Q: What does r2SCAN+rVV10 give for Na3CdBiO (space group Cmcm)?
A: The magnetic moment per atom is 0.0 μB per atom.

Task: estimate the r2SCAN meta-GGA result for ScW2Ge (space group P-1).
Answer: average volume per atom 18 Å³ per atom

Task: estimate the r2SCAN meta-GGA result for NaSr11Ti8V4N24 (space group Cm).
Answer: average volume per atom 14 Å³ per atom

Q: What does r2SCAN meta-GGA give for MgAl2B28 (space group P1)?
A: The average volume per atom is 8 Å³ per atom.

Task: estimate the r2SCAN+rVV10 result for Cr2Mo2Te5 (space group P-1).
Answer: average volume per atom 25 Å³ per atom

Task: estimate the r2SCAN meta-GGA result for BaSn2AsN (space group P-1).
Answer: average volume per atom 33 Å³ per atom

Q: What does r2SCAN+U give for Co2IrO4 (space group P-4m2)?
A: The heat of formation is -1.1 eV/atom.

Q: What does r2SCAN+rVV10 give for IrV2O7 (space group Pnna) (remark: without spin-orbit coupling)?
A: The calculated energy gap is 0.1 eV.